{"formula": "H_O in a stack of (010)-oriented m-HfO2 between (001)-oriented TiN electrodes with an O excess of 3.7 nm⁻²", "case": "2.0 Å from the electrode's outer plane at interface 1, at a site bonded to 2 Hf + 1 Ti, 9.4×10¹³ per cm²", "xc": "LAK", "remark": "one site in one model; only its sign was checked against measurements", "shift of the metal/oxide barrier for electrons (positive toward higher effective work function) [eV]": -0.05}